{"formula": "BaVSe3", "sg": "P63/mmc", "case": "antiferromagnetic order between adjacent (0001) planes", "xc": "LDA", "magnetization M [μB/atom]": 0.00}